Computed values

r2SCAN with HSE06 band edges run on ZnInGaO4 (R3m), Ag on Zn's site finished: unpaired-spin count for q = +1 = 0.00, unpaired-spin count for q = 0 = 1, unpaired-spin count for q = -1 = 0.00
r2SCAN with HSE06 band edges run on alpha-CuInSe2, copper-on-indium antisite (remark: further charges may be stable) finished: unpaired-spin count for q = 0 = 2, unpaired-spin count for q = -1 = 1
r2SCAN+rVV10 with HSE06 band edges run on InP, substitutional molybdenum on the indium site finished: unpaired-spin count for q = +1 = 2, unpaired-spin count for q = -1 = 0.00
r2SCAN with HSE06 band edges run on YBi(PO4)2 (I-4m2, tetragonal), substitutional zirconium on the yttrium site finished: unpaired-spin count for q = +1 = 0.00, unpaired-spin count for q = 0 = 1, unpaired-spin count for q = -1 = 0.00
r2SCAN+rVV10 with HSE06 band edges run on Ca6Bi2AsP (P21/c, monoclinic), substitutional lanthanum on the calcium site, Wyckoff 4e, x = 0.25, y = 0.69, z = 0.05 (remark: further charges may be stable) finished: unpaired-spin count for q = +1 = 0.00, unpaired-spin count for q = 0 = 1
r2SCAN with HSE06 band edges run on Sr3GaN3 (P63/m, hexagonal), strontium vacancy (remark: further charges may be stable) finished: unpaired-spin count for q = +3 = 1, unpaired-spin count for q = +2 = 0.00, unpaired-spin count for q = -1 = 1, unpaired-spin count for q = -2 = 0.00
r2SCAN with HSE06 band edges run on BaTaF7 (Pa-3, cubic), substitutional oxygen on the fluorine site, Wyckoff 24d, x = 0.1, y = 0.13, z = 0.77 finished: unpaired-spin count for q = +2 = 1, unpaired-spin count for q = +1 = 0.00, unpaired-spin count for q = 0 = 1, unpaired-spin count for q = -1 = 0.00
r2SCAN with HSE06 band edges run on BaAgSF (P4/nmm, tetragonal), substitutional strontium on the silver site (remark: further charges may be stable) finished: unpaired-spin count for q = +1 = 0.00, unpaired-spin count for q = 0 = 1
r2SCAN with HSE06 band edges run on Cu3PSe2S2 (Pmn21), interstitial Cu finished: unpaired-spin count for q = +1 = 0.00, unpaired-spin count for q = 0 = 1, unpaired-spin count for q = -1 = 0.00
r2SCAN with HSE06 band edges run on V2O3(SeO4)2 (C2/c, monoclinic), substitutional fluorine on the oxygen site, Wyckoff site 8f, x = 0.15, y = 0.12, z = 0.91 (remark: further charges may be stable) finished: unpaired-spin count for q = +1 = 0.00, unpaired-spin count for q = 0 = 1
r2SCAN with HSE06 band edges run on K3Ge(OH)S3·H2O (P-1, triclinic), substitutional cobalt on the germanium site finished: unpaired-spin count for q = +1 = 0.00, unpaired-spin count for q = 0 = 5, unpaired-spin count for q = -1 = 4, unpaired-spin count for q = -2 = 3
r2SCAN+rVV10 with HSE06 band edges run on CsAgCl2 (Cmcm), S on Cl's site, site 4c at 0 0.72 0.25 (remark: further charges may be stable) finished: unpaired-spin count for q = 0 = 1, unpaired-spin count for q = -1 = 0.00
r2SCAN with HSE06 band edges run on Sr3Al2P4 (C2/c, monoclinic), substitutional magnesium on the aluminum site (remark: further charges may be stable) finished: unpaired-spin count for q = 0 = 1, unpaired-spin count for q = -1 = 0.00
r2SCAN with HSE06 band edges run on Na8Ga2O7 (P21/c, monoclinic), sodium-on-gallium antisite, Wyckoff 4e, x = 0.19, y = 0.72, z = 0.15 (remark: further charges may be stable) finished: unpaired-spin count for q = 0 = 0.00, unpaired-spin count for q = -1 = 1, unpaired-spin count for q = -2 = 0.00
r2SCAN+rVV10 with HSE06 band edges run on BaAsSe3 (P21/c), N on Se's site, site 4e at 0.13 0.19 0.95 finished: unpaired-spin count for q = +1 = 0.00, unpaired-spin count for q = 0 = 1, unpaired-spin count for q = -1 = 0.00
r2SCAN+rVV10 with HSE06 band edges run on CsAs2Se3 (Pnma, orthorhombic), substitutional bromine on the selenium site, on the 4c site with fractional coordinates (0.09, 0.25, 0.59) finished: unpaired-spin count for q = +1 = 0.00, unpaired-spin count for q = 0 = 1, unpaired-spin count for q = -1 = 0.00
r2SCAN+rVV10 with HSE06 band edges run on Ga2TeSe2 (I41md, tetragonal), selenium vacancy finished: unpaired-spin count for q = +2 = 0.00, unpaired-spin count for q = 0 = 0.00, unpaired-spin count for q = -1 = 1, unpaired-spin count for q = -2 = 0.00
r2SCAN with HSE06 band edges run on PbUO4 (Pbcm, orthorhombic), oxygen vacancy, Wyckoff 8e, x = 0.3, y = 0.09, z = 0.58 (remark: further charges may be stable) finished: unpaired-spin count for q = +2 = 0.00, unpaired-spin count for q = +1 = 1
r2SCAN+rVV10 with HSE06 band edges run on SrThBr6 (Pmma, orthorhombic), bromine vacancy, 2f position, fractional coordinates 0.25, 0.5, 0.05 (remark: further charges may be stable) finished: unpaired-spin count for q = +1 = 0.00, unpaired-spin count for q = 0 = 1
r2SCAN with HSE06 band edges run on CaAg2O4 (I41/a, tetragonal), calcium-on-silver antisite (remark: further charges may be stable) finished: unpaired-spin count for q = 0 = 1, unpaired-spin count for q = -1 = 0.00
r2SCAN with HSE06 band edges run on α-ZnSO4, substitutional lithium on the zinc site (remark: further charges may be stable; By its imaginary polar vibration the perfect crystal would distort at 0 K, and these numbers are for the undistorted form) finished: unpaired-spin count for q = 0 = 1, unpaired-spin count for q = -1 = 0.00
r2SCAN with HSE06 band edges run on AgMgVO4 (Pnma), O vacancy, site 4c at 0.38 0.25 0.71 (remark: further charges may be stable) finished: unpaired-spin count for q = +2 = 0.00, unpaired-spin count for q = +1 = 1, unpaired-spin count for q = 0 = 0.00, unpaired-spin count for q = -1 = 1
r2SCAN with HSE06 band edges run on CdZnS2 (P-4m2, tetragonal), sulfur interstitial finished: unpaired-spin count for q = +1 = 1, unpaired-spin count for q = 0 = 0.00
r2SCAN+rVV10 with HSE06 band edges run on Ba3Al3As5 (R-3c, rhombohedral), barium vacancy, on the 12c site with fractional coordinates (0, 0, 0.1) finished: unpaired-spin count for q = 0 = 0.00, unpaired-spin count for q = -1 = 1, unpaired-spin count for q = -2 = 0.00